{"formula": "reaction 2 Ni(acac)2(g) + SiCl4(g) + 16 H2(g) → Ni2Si(s) + 10 C2H4(g) + 4 HCl(g) + 8 H2O(g)", "case": "acac: acetylacetonate", "xc": "optB88-vdW//rev-vdW-DF2", "remark": "this method missed its lab check, putting depositions too far uphill", "ΔE_elec of reaction [eV]": 3.26, "free energy change of the reaction at 200 °C, 1 bar of each gas [eV]": 0.62, "free energy change of the reaction at 300 °C, 1 bar of each gas [eV]": -0.27, "free energy change of the reaction at 400 °C, 1 bar of each gas [eV]": -1.11}
{"formula": "amorphous InGaZnO4 of low density (5.24 g/cm³)", "case": "O atom (bonded to 1 In and 2 Ga; 3.64 Å from the defect) at interstitial H (charge -1; as a hydroxyl; nearest metals In at 2.4 Å, In at 2.5 Å, Zn at 2.6 Å, Zn at 2.8 Å and Ga at 3.1 Å)", "xc": "r2SCAN", "remark": "such values missed their lab check; a learned potential made the glass; metals trap two of the electrons, and in HSE06 such forms are almost never as stable as charge +1; includes a lasting rearrangement of the glass", "¹⁷O quadrupole coupling C_Q (eQV_zz/h) [MHz]": 5.54, "asymmetry parameter of the nuclear quadrupole interaction": 0.56}
{"formula": "bare W(110)", "case": "bis(diethylamino)silane adsorbed on a full inhibitor layer of butanethiol (bound by BuSH → C4H9* + S* + ½ H2; 2.7 per nm²), 1.48 nm² cell, gas at 10 Pa", "xc": "transition-state theory on r2SCAN+rVV10", "remark": "not checked against measurements; with estimated vibrations", "base-10 logarithm of the equilibrium fractional coverage of the intact adsorbate at 250 °C, without reactions": -7.0}
{"formula": "HfCl4 adsorbed on the clean m-WO3(001) surface", "case": "coverage 0.92 per nm², intact", "xc": "r2SCAN+rVV10", "min. d(Cl–W), adsorbate Cl to surface W [Å]": 2.78, "min. d(Hf–O), adsorbate Hf to surface O [Å]": 2.29, "maximum change in Hf–Cl bond length upon adsorption [Å]": 0.159}